First-principles data

| Crystal | Case | Method | Remark | Result |
|---|---|---|---|---|
| SiMe3(NMe2) adsorbed on bare Pt(111) | coverage 0.94 per nm², intact | vdW-DF2 | the same calculation in r2SCAN+rVV10 missed its lab check | adsorption energy (negative if bound) -0.89 eV |
| otherwise clean Si(001)-2×1, with its top layer of Ge | reaction H* + H* → H2(g) (recombinative desorption) at the two atoms of one dimer (Ge-H and Ge-H), 2.36 nm² cell | r²SCAN+rVV10 | this method missed its lab check on barriers; a higher saddle may lie on the way; other bonds change too; the surface rearranged as it relaxed | reaction barrier 2.01 eV; backward barrier from the adsorbed products 0.81 eV |
| adlayer of Al(CH3) on the Al termination of Al3Ta(110) | 1.4 nm² cell | rev-vdW-DF2 | lies above a mixture of thinner and denser layers in rev-vdW-DF2 | WF at 2.9 per nm² 4.23 eV; q_Bader per adsorbate (average, 2.9 nm⁻²) 0.08 e; WF at 4.3 per nm² 4.50 eV; q_Bader per adsorbate (average, 4.3 nm⁻²) 0.12 e |
| Si–H oxidation in Si(SiH3)3–H (Si cluster model) by CH3CO3H(aq) | 3 further explicit waters, etchant at 1 mol/L, one-step oxidation | ωB97M-V/SMD//B3LYP-D4 | this method missed its lab check; probably too high, as this functional overestimates saddles with a long O-O bond | electronic energy of the transition state relative to the separated reactants (Si-O forms, H-O forms, Si-H breaks, O-O breaks and 2 H transfers) 99.2 kJ/mol |
| silicon | defect pair of a substitutional Ga dopant and a substitutional In dopant (Ga_Si–In_Si), charge -1, spin 1/2, about C3v symmetry, nucleus: Si with 3 Si at 2.33 to 2.34 Å and 1 In at 2.52 Å, 4.2 Å from the atom with the most spin, mean of 3 alike | r²SCAN on HSE06 geometries | - | Voronoi spin population of the atom 0.031 electrons |
| unsupported 6-cation-layer (011) slab cleaved from ferroelectric o-ZrO2 (Pca21) | polar axis c, 1×2 cell, with 1 × (O²⁻ added on the positive face and O²⁻ taken off on the negative face) per 76 Å² cell | LDA on r²SCAN+rVV10 geometries | not checked against measurements | γ_surf (mean of both faces) 1.7 J/m2; total energy relative to the bulk m-phase (P21/c) 699.8 meV per cation; parent-crystal ΔE vs. bulk monoclinic (P21/c) 40.1 meV per cation; vacuum level difference between the polar faces (positive minus negative) 0.28 eV |
| bare β-Si3N4(10-10) | etch step PF3(g) → F (on 1 Si) + PF2 (on 1 N), with the surface's N-Si and N-Si parted (PF3 breaking its P-F bond), 1.32 nm² cell | r²SCAN+rVV10 | - | vibrational zero-point correction to ΔE_ads of the unreacted molecule 0.06 eV; vibrational zero-point correction to the product energy with respect to the infinitely separated reactants 0.05 eV |
| O-site N dopant in a-InGaZnO4 (3 K/ps quench) | at an O site originally bonded to Ga at 1.88 Å, Zn at 2.02 Å, Zn at 2.10 Å, In at 2.29 Å, Fermi level at the conduction band minimum, against ½N2 and ½O2 | DFT-r2SCAN | a learned potential made the glass; not checked against measurements, and a related check on crystals missed; one site in one model; includes a lasting rearrangement of the glass | charged-state formation energy (q = +1) 4.56 eV |
| substrate-free film with 6 layers of cations cut parallel to (001) from a theta-phase Al2O3 crystal (C2/m) | indexed on a 11.8 × 2.9 × 5.6 Å cell, 2×1 cell, with 2 H2O taken up on each face per 34 Å² cell | r²SCAN+rVV10 | not checked against measurements; sensitive to the arrangement of H; the k-mesh can miss a band edge | EA (bulk band edge, mean of both faces) 1.38 eV |
| the reaction cyclo[C(CC)CHCH(O)CHCH]* → CHCHCH(O)CHCCC* on Ru(10-11) | - | rev-vdW-DF2 | this method missed its lab check | transition-state energy relative to the adsorbed reactant 1.10 eV |
| Rh(111) bearing 4.0 terrace F per nm² | etch step *RhF + *F → RhF2(g) (the Rh is an adatom, and takes F from the terrace), 0.99 nm² cell | rev-vdW-DF2//r²SCAN+rVV10 | not checked against measurements; its electronic state is in doubt; r2SCAN+rVV10's magnetism here may be an artefact | ΔE_r for forming the adsorbed products, before they desorb -0.31 eV; reaction energy to the most stable adsorbed product state found -0.44 eV |
| gallium nitride | defect pair of a Fe substitutional on Ga and the N self-interstitial (Fe_Ga–N_i), charge -1, Cs symmetry, local vibrational mode: the 2nd highest of 3 | RPBE at r²SCAN's lattice | may lie within the host's longitudinal optical band | harmonic vibrational frequency 752 1/cm |
| amorphous phase of In-Ga-Zn-O with 1:3:6 cation stoichiometry | O atom (neighbours Zn at 1.88 Å (which has 3 O), Ga at 1.97 Å (4 O), Zn at 2.04 Å (4 O), Zn at 2.07 Å (4 O); 2.38 Å from the defect) at an O vacancy (charge +2; the missing O was bonded to 1 Ga and 3 Zn; nearest metals Ga at 2.1 Å, Zn at 2.4 Å, Zn at 2.4 Å, Zn at 2.6 Å and Zn at 2.9 Å) | HSE06 ΔSCF on r²SCAN geometries | not checked against measurements; a learned potential made the glass; includes a lasting rearrangement of the glass; without the cell's charged background, about 0.2 eV higher per unit of positive charge | O 1s core-level shift (CLS) from the mean O binding energy in the pristine film 0.70 eV |
| reaction Ni(dmap)2(g) + 1/2 Si2H6(g) → NiSi(s) + 2 CH3N(CH3)CH2C(CH3)O(g) + 5/2 H2(g) | dmap: 1-dimethylamino-2-propoxide | rev-vdW-DF2 | this method missed its lab check, putting depositions too far uphill | electronic energy of reaction -0.24 eV; reaction Gibbs energy at 200 °C with all gaseous species at partial pressures of 1 bar -2.97 eV; reaction Gibbs energy at 300 °C with all gaseous species at partial pressures of 1 bar -3.46 eV; reaction Gibbs energy at 400 °C with all gaseous species at partial pressures of 1 bar -3.95 eV |
| short-circuited VN(111)/wz-Al0.67Sc0.33N(0001)/VN(111) heterostructure with each electrode terminated by its V plane | 8 cation planes thick, ordered alloy with zigzag chains of the rarer cation, rock-salt VN strained to fit the film, abrupt single-domain model | r²SCAN+rVV10 | not checked against measurements; an electrode reconstructed | out-of-plane polarization at the film center normalized to the bulk value 104 % |
| hydroxylated monoclinic HfO2(-111) surface (2.3 terminal OH/nm², 2.3 bridging OH/nm²) | intact adsorbed AlEt3, coverage 0.76 per nm² | r²SCAN on r²SCAN+rVV10 geometries | a bond of the surface opens | adsorbate-induced vacuum level shift relative to the adsorbate-free surface 0.09 eV |
| magnesium oxide | vanadium substitutional on Mg, neutral, 3 unpaired electrons, 1e20 defects/cm³ | HSE06 (partly with r²SCAN force constants) + T-matrix and Boltzmann transport | the same calculation in r2SCAN missed its lab check; leaves out scattering by the defect's spin or reorientation | mean phonon scattering rate at 2 THz due solely to defect-induced IFC changes 0.085 ns⁻¹; mean phonon scattering rate at 3 THz due solely to defect-induced IFC changes 0.37 ns⁻¹; mean phonon scattering rate at 4 THz due solely to defect-induced IFC changes 1.0 ns⁻¹; mean phonon scattering rate at 6 THz due solely to defect-induced IFC changes 3.8 ns⁻¹; mean phonon scattering rate at 8 THz due solely to defect-induced IFC changes 13 ns⁻¹; mean phonon scattering rate at 12 THz due solely to defect-induced IFC changes 42 ns⁻¹ |
| capture of a free electron by vapor-phase FeI(CO)2 with dissociation to FeI(CO)⁻ + CO | - | ωB97M-V//ωB97X-D3(BJ) | not checked against measurements; spin-contaminated | E_th (thermochemical, 0 K) -0.72 eV |
| pristine Mo(110) | inhibitor layer of pyridine (bound by pyridine → C5H4N* + ½ H2), 1.54 nm² cell | r²SCAN+rVV10 | this method missed its lab check on layers' densities and losses | reaction energy per additional molecule on increasing the coverage from 3.9 to 4.6 nm⁻² -0.90 eV; reaction energy per additional molecule on increasing the coverage from 4.6 to 5.2 nm⁻² 0.17 eV |
| bare W(110) surface | Al atom (in C2H6Al; bonded to 2 C, and to 4 W of the surface) of reacted AlMe2Cl (split into C2H6Al (on W) and Cl (on W)), coverage 0.88 per nm² | RPBE ΔSCF on r²SCAN+rVV10 geometries | its lab check passed, but had no case like this; its calibration, in a metal, may not carry over; other products may be lower | Al 2p3/2 binding energy (referenced to the Fermi level, calibrated to one measured line) 72.31 eV |
| amorphous HfO2 film on amorphous SiO2 | Si atom (bonded to 4 O at 1.61 to 1.64 Å; 5.6 Å from the defect's centre; 5.3 Å into the amorphous SiO2 from the interface) at interstitial H (charge -1; 3.0 Å into the amorphous SiO2 from the interface) in a stack | DFT-HSE06 | one small model of the interface; includes a wider rearrangement of the stack | IAO-derived net atomic charge q(Si) in the ground state 1.82 e |
| amorphous SiO2 with 4.1 OH per nm² | bis(cyclopentadienyl)cobalt adsorbed on a full inhibitor layer of (dimethylamino)trimethylsilane (bound by SiMe3(NMe2) + H* → SiC3H9* + C2H7N; 2.8 per nm²), 1.45 nm² cell | r²SCAN+rVV10 | one patch of a glass that a learned potential made; the slab has a lower form | shortest intermolecular H···H contact (molecule to inhibitor) 2.19 Å; Δz of the precursor's Co from the undisturbed layer's top heavy atom, positive above it 1.5 Å; Bader charge of the adsorbate 0.01 e |
| amorphous phase of In-Ga-Zn-O with 3:1:2 cation stoichiometry | O atom (bonded to 3 In and 1 Zn; 3.67 Å from the defect) at an O vacancy holding one H (charge -1; as H on metal; the missing O was bonded to 3 In and 1 Zn; nearest metals In at 1.7 Å, In at 2.1 Å, In at 2.5 Å, In at 2.7 Å and Zn at 3.7 Å) | HSE06 on r²SCAN geometries | such values missed their lab check; a learned potential made the glass; it may ionize in a larger cell; metals trap two of the electrons, and in HSE06 such forms are almost never as stable as charge +1 | C_Q(¹⁷O) -2.81 MHz |
| 4H-SiC(0001), with one OH on each top Si atom | etch step (*C)3Si(OH) + HF(g) → (*C)3SiF + H2O(g) (HF replacing OH), 0.98 nm² cell | r²SCAN+rVV10 | on the hexagonally stacked one of this polytype's two terraces | zero-point contribution to the activation barrier measured from the adsorbed reactant -0.01 eV; zero-point energy correction to the TS energy with respect to the isolated reactants 0.08 eV; vibrational zero-point correction to ΔE_ads of the unreacted molecule 0.09 eV; ZPE correction to the reaction energy (separated reactants → separated products) 0.00 eV |